Calculated properties

Ca2SnS3O (Pmc21); GAM (remark: doubtful: it includes the strain energy of another functional's geometry); formation energy per atom: -1.24 eV atom⁻¹
orthorhombic Pd3Te2(110) surface (Cmcm), 11.1 Å thick layer; OFR2 (remark: doubtful); electronic density of states near the Fermi level (within about 0.2 eV): 0.514 states/eV per atom
tetragonal VMoFe2(110) surface (P4/mmm), 7.7 Å thick layer; DFT (PBEsol); mean nearest-neighbour distance: 2.392 Å; slab thickness between the outermost nuclei: 6.151 Å; minimum atomic pair distance r_min: 2.276 Å
cubic Ta3Sn (Pm-3n), Be atom occupying a Sn lattice site (Be_Sn), doped with 6.25% beryllium; r2SCAN meta-GGA (remark: doubtful: the k-mesh, or the interpolation on it, may be too coarse); electronic density of states near the Fermi level (within about 0.4 eV): 0.932 states/eV per atom